LAK on r²SCAN geometries gives an In atom (bonded to 5 O; 3.88 Å from the defect) at an O vacancy (charge 0; the missing O was bonded to 1 Ga and 3 Zn; nearest metals Zn at 1.7 Å, Zn at 1.8 Å, Ga at 1.8 Å, Zn at 2.6 Å and In at 3.4 Å) in am-InGaZnO4 (remark: such values missed their lab check, which had only other elements; a learned potential made the glass) a quadrupole coupling C_Q of ¹¹⁵In of 254 MHz. scalar-relativistic r²SCAN predicts that an isolated C⁰–Kr⁰ atom pair (lowest electronic state found, spin-unrestricted) has a net number of unpaired spins (0.125 Å apart) of 2, a net number of unpaired spins (0.15 Å apart) of 2, a net number of unpaired spins (0.2 Å apart) of 0.00, a net number of unpaired spins (0.25 Å apart) of 0.00, a net number of unpaired spins (0.3 Å apart) of 2 and a net number of unpaired spins (0.35 Å apart) of 4. rev-vdW-DF2 gives CH2 on the (110) surface of molybdenum a shortest bond from adsorbate C to surface Mo of 2.17 Å, a shortest bond from adsorbate H to surface Mo of 2.02 Å and a longest C-H bond length within the adsorbate of 1.16 Å. transition-state theory on r²SCAN+rVV10 predicts that MoO2Cl2 adsorbed on a full inhibitor layer of acetylacetone (enol) (bound by Hacac → C5H7O2* + ½ H2; 2.4 per nm²) on clean Pt(111) surface (1.67 nm² cell, gas at 10 Pa) (remark: not checked against measurements; with estimated vibrations) has a log10 of the equilibrium fractional coverage by the intact molecule, ignoring reactions (400 °C) of -8.0. optB88-vdW//rev-vdW-DF2 gives the surface reaction SiHCl3(ads) → SiCl3(ads) + H(ads) on C49-TiSi2(021) with Si termination (lattice parameters a < c < b) (remark: the same calculation in rev-vdW-DF2 missed its lab check) an activation barrier from the adsorbed reactant of 0.25 eV and an energy of the transition state relative to the gas-phase reactant of -0.20 eV. PBE0-D3(BJ)//ωB97X-D3(BJ) predicts that the gas-phase dissociative ionization e⁻ + AlCl2(NiPr2) → AlCl2⁺ + NiPr2 + 2 e⁻ (remark: not checked against measurements) has a thermochemical threshold energy at 0 K of 11.67 eV. rev-vdW-DF2 gives V on Mo (substitutional) in a freestanding 2H-MoTe2 monolayer (remark: such values missed their lab check) a transition level above valence band (+1/0) of -0.19 eV, a transition level below conduction band (+1/0) of 1.30 eV, a transition level relative to the vacuum level (+1/0) of -5.27 eV, a transition level above valence band (0/-1) of 0.38 eV, a transition level below conduction band (0/-1) of 0.73 eV and a transition level relative to the vacuum level (0/-1) of -4.70 eV. DFT (r2SCAN) gives the point defect Ta_{i} in ditantalum silicide (Ta2Si) (I4/mcm, no. 140) (having pushed one Si off its site) a relaxation volume (192-site supercell) of 27.9 Å³, a distance from the defect atom to the nearest Si atom of 2.49 Å and a Bader charge of the Ta defect atom of -0.19 e. rev-vdW-DF2 gives the formation of Al(Cp)* and N(CH3)2* from Al(N(CH3)2)(Cp)* over the mixed Al/Co-terminated (110) facet of CoAl a Al-N distance in the transition state (breaking bond) of 2.56 Å, a magnitude of the transition state's imaginary frequency (rigid slab) of 172 cm-1, a net Bader charge on the adsorbate in the transition state of 0.08 e and a zero-point correction to the forward barrier of 0.03 eV. detailed balance with unit sticking on r²SCAN+rVV10//rev-vdW-DF2 gives C2H2 adsorbed on Co/Si-terminated CoSi(100) (remark: the same calculation in rev-vdW-DF2 missed its lab check on binding energies; the slab's lower magnetic state isn't used) a log10 of the desorption rate constant in s⁻¹ (200 °C) of -6.2, a log10 of the desorption rate constant in s⁻¹ (300 °C) of -2.1 and a log10 of the desorption rate constant in s⁻¹ (400 °C) of 0.8. r²SCAN-D4//ωB97X-D3(BJ) predicts that the gas-phase dissociation Ti(NH2)(NMe2) → Ti(NH2) + NMe2 (remark: not checked against measurements; a structure keeps a stray imaginary mode) has a bond dissociation energy at 0 K of 3.49 eV. r²SCAN + Landauer transport predicts that the fcc Ir(111) / about 10 Å of melt-quenched Ti2ON / fcc Ir(111) junction (the lowest in energy of 3 small samples, listed from the bottom up, close-packed rows parallel, the two leads aligned) (remark: this method missed its lab check on sharp joins of pure metals; a learned potential made the glass) has a specific resistance of one spin channel alone (spin up) of 12.0 fΩ m² and a specific resistance of one spin channel alone (spin down) of 16.7 fΩ m². DFT (PBEsol) gives E-phase NiSiTi (r2SCAN structure, axes b < a < c) a ballistic conductance per area (across the (001) plane) of 0.0644 ×10¹⁵ S/m², a ballistic conductance per area (across the (100) plane) of 0.0642 ×10¹⁵ S/m², a ballistic conductance per area (across the (010) plane) of 0.0845 ×10¹⁵ S/m², a ballistic conductance per area (across the (110) plane) of 0.0815 ×10¹⁵ S/m², a ballistic conductance per area (across the (101) plane) of 0.0651 ×10¹⁵ S/m² and a ballistic conductance per area (across the (011) plane) of 0.0811 ×10¹⁵ S/m². transition-state theory on r²SCAN+rVV10 predicts that the reaction Ru(tmm)(CO)3 → Ru(tmm)(CO)2* + CO (Ru(tmm)(CO)3 = tricarbonyl(trimethylenemethane)ruthenium) on NH2/NH3-terminated AlN(0001), with NH2 on 3/4 and NH3 on 1/4 of the topmost Al atoms (1.00 nm² cell, gas at 10 Pa) (remark: this method missed its lab check on sticking probabilities; the polar slab has an unscreened field; the saddle may be that of another motion) has a Arrhenius activation energy of the reaction from the adsorbed state (250 °C) of 1.77 eV, a log10 of the prefactor of the reaction from the adsorbed state in s⁻¹ (250 °C) of 13.2, a log10 of the rate constant of the reaction from the adsorbed state in s⁻¹ (250 °C) of -3.8, a log10 of the reverse rate constant in s⁻¹ (250 °C) of 5.1 and a log10 of the reaction probability per collision (250 °C) of -16.8. r²SCAN+rVV10//rev-vdW-DF2 gives dissociation of adsorbed SiHCl into SiH* and Cl* on Si-terminated t-MoSi2(112) (tetragonal) (remark: not checked against measurements; the surface itself rearranges) a reaction energy (each species adsorbed separately) of -0.39 eV. ωB97M-V/C-PCM//B3LYP-D4 predicts that the aqueous reaction of HCl with Si(OH)3–N(SiH3)2 (a molecular model of silicon nitride) to cleave the Si–N linkage (3 further explicit waters, etchant at 1 mol/L, its parts already together, direct path with no adduct) (remark: this method missed its lab check) has a Gibbs energy of the reactant complex relative to the separated reactants (25 °C) of 17.2 kJ/mol, a Gibbs energy of the transition state relative to the separated reactants (Si-Cl forms and Si-N breaks, 25 °C) of 50.5 kJ/mol and a Gibbs energy of the product complex relative to the separated reactants (25 °C) of 19.5 kJ/mol. transition-state theory on r²SCAN+rVV10 predicts that the reaction [C2H3O2]* + Hf(NMe2)4 → NMe2* + [C2H3O2]Hf(NMe2)3 (Hf(NMe2)4 = tetrakis(dimethylamido)hafnium) at a full inhibitor layer of acetic acid (bound by AcOH + NH2* → C2H3O2* + NH3; 4.3 per nm²), less one molecule per cell, on amorphous Si3N4 with 4.3 NH2 and 4.3 NH per nm² (1.16 nm² cell, gas at 10 Pa) (remark: not checked against measurements; from a constrained structure, not a true saddle; its edge-sharing tetrahedra may be unusually reactive; one patch of a glass that a learned potential made; the separated products may be too high; the slab has a lower form; with estimated vibrations) has a log10 of the net rate per site in s⁻¹, ignoring competing reactions (150 °C) of -8.5, a log10 of the net rate per site in s⁻¹, ignoring competing reactions (250 °C) of -7.8 and a log10 of the net rate per site in s⁻¹, ignoring competing reactions (350 °C) of -7.3. ωB97M-V//PBE0-D3(BJ) gives the gas-phase reaction SiH2(NHtBu)2 + HF → SiHF(NHtBu)2 + H2 (remark: not checked against measurements; the barrier from the reactants' complex may be much higher) an activation enthalpy at 298 K (one step, from separated reactants) of 103.9 kJ/mol, a Gibbs energy of activation at 298 K and 1 bar (one step, from separated reactants) of 148 kJ/mol, a Gibbs energy of activation at 500 K and 1 bar (one step, from separated reactants) of 178 kJ/mol and a Gibbs energy of activation at 700 K and 1 bar (one step, from separated reactants) of 209 kJ/mol. ωB97M-V gives the gas-phase reaction Cu(OiPr) → Cu(OH) + propene a magnitude of the transition state's imaginary frequency of 1296 cm-1, a C-H distance in the transition state (breaking bond) of 1.611 Å, a O-C distance in the transition state (breaking bond) of 1.593 Å and a O-H distance in the transition state (forming bond) of 1.108 Å. DLPNO-CCSD(T)/CBS//B3LYP-D4 plus ωB97M-V/SMD solvation with no outer waters predicts that the complexation equilibrium [Cd(H2O)7]²⁺ + H2PO4⁻ ⇌ [Cd(H2PO4)(H2O)5]⁺ + 2 H2O in water (ligand, in any protonation state: phosphate) (remark: the same calculation in ωB97M-V/SMD missed its lab check; the method's mean absolute error on like measurements is 9.5 log units) has a log10 of the binding constant at 25 °C of 6.2. r²SCAN ΔSCF on HSE06 geometries predicts that the mean line of the regular Hf atoms inside the amorphous Hf0.5Zr0.5O2 in a stack of Hf0.5Zr0.5O2/SiO2 on Si(001) (remark: one small model of the interface) has a difference of the Hf 4f binding energy from that of gaseous HfF4 (the solid's counted from the valence band maximum of Si, and the gas's from the vacuum level) of -8.16 eV. harmonic transition-state theory on r²SCAN+rVV10//rev-vdW-DF2 predicts that the reaction CH3CHCH2* + O* → CH2CHCH2* + OH* on Cu(111) (remark: the same calculation in rev-vdW-DF2 missed its lab check on barriers; a lower minimum lies just before the saddle) has a log10 of the forward rate constant in s⁻¹ (200 °C, per site at unit coverages) of 8.4, a log10 of the forward rate constant in s⁻¹ (300 °C, per site at unit coverages) of 9.1 and a log10 of the forward rate constant in s⁻¹ (400 °C, per site at unit coverages) of 9.6. ωB97M-V//PBE0-D3(BJ) gives the gas-phase reaction SnCl3(NiPr2) → SnCl3(NHiPr) + propene (remark: not checked against measurements) a reaction enthalpy at 298 K of 66.9 kJ/mol, a Gibbs energy of reaction at 298 K and 1 bar of 11 kJ/mol, a Gibbs energy of reaction at 500 K and 1 bar of -28 kJ/mol and a Gibbs energy of reaction at 700 K and 1 bar of -67 kJ/mol. scalar-relativistic Hartree-Fock gives an isolated V⁰–W⁰ atom pair (lowest electronic state found, relative to the separate atoms) (remark: not checked against measurements; lacks spin-orbit coupling, which matters here) an interaction energy (1.6 Å apart) of 9.103 eV, an interaction energy (1.8 Å apart) of 4.720 eV and an interaction energy (2 Å apart) of 2.625 eV. r²SCAN+rVV10 gives H2O2 on dehydrated amorphous SiO2 with strained, exposed Si and 1.4 free OH/nm² (coverage 0.69 per nm², intact) (remark: one small patch, and a learned potential made the glass; the surface is metastable, as it has a lower form) a deformation energy of the surface of 1.28 eV, a deformation energy of the adsorbate of 0.13 eV, an interaction energy of the deformed adsorbate and surface of -2.55 eV, a nonlocal dispersion term of the adsorption energy of -0.14 eV, a zero-point energy change on adsorption of 0.09 eV and a highest harmonic wavenumber of the adsorbate of 3284 cm-1. LAK on r²SCAN geometries gives an O atom (bonded to 2 In and 2 Zn; 3.41 Å from the defect) at interstitial H (charge +1; as a hydroxyl; nearest metals Zn at 2.5 Å, In at 2.5 Å, In at 2.7 Å, In at 2.7 Å and In at 2.8 Å) in amorphous ternary oxide containing indium and zinc in a mole ratio of 1 to 2 (remark: such values missed their lab check; a learned potential made the glass) a quadrupole coupling C_Q of ¹⁷O of -1.88 MHz. r²SCAN+rVV10//rev-vdW-DF2 predicts that AlH2(N(CH3)3)* decomposition to AlH2* and N(CH3)3* over Ir(111) (remark: the same calculation in rev-vdW-DF2 missed its lab check) has an activation barrier from the adsorbed reactant of 1.72 eV. rev-vdW-DF2 on r²SCAN+rVV10 geometries predicts that the reaction Ge-S + H2O → Ge-OH + H-S of one molecule with one Ge-S bond in amorphous GeS2 (mean over 3 typical bonds) (remark: barely checked against measurements; a learned potential made the glass; probably about 0.2 eV too low, to judge by coupled cluster on molecules; a higher saddle may lie on the way; at some sites a higher saddle may lie on the way) has a transition-state energy (relative to the free gas and the empty glass) of 0.75 eV. a collision-limit estimate on ωB97M(2)//PBE0-D3(BJ) with Lindemann falloff gives the gas-phase reaction SiBr3I → SiBr3 + I (remark: not checked against measurements) a log10 of an upper bound on the rate constant in s⁻¹ (300 °C, in 100 Pa of N2) of -10.8. CCSD(T)//ωB97X-D3(BJ) gives dissociative ionization of gaseous TaF2 into TaF + F⁺ + 2 e⁻ by electron impact (remark: not checked against measurements; a ground state's spin is unsure; spin-contaminated) a thermochemical threshold energy at 0 K of 23.78 eV. optB88-vdW//r²SCAN+rVV10 predicts that the reaction [C2H5O]* + Hf(NMe2)4 → NMe2* + [C2H5O]Hf(NMe2)3 (Hf(NMe2)4 = tetrakis(dimethylamido)hafnium) at a full inhibitor layer of ethanol (bound by EtOH + OH* → C2H5O* + H2O; 3.4 per nm²) on amorphous MoO3 with 4.1 × 10¹⁴ OH/cm² (model of Mo native oxide) (1.46 nm² cell) (remark: not checked against measurements; from a constrained structure, not a true saddle; its electronic state is in doubt; one patch of a glass that a learned potential made) has an activation barrier (from the adsorbed state) of 0.16 eV. r²SCAN+rVV10 gives isolated Na atom on a suspended pristine 1T-SnS2 monolayer (where it lands) a Bader charge of Na of 0.90 e and a shortest Na-S distance of 2.77 Å.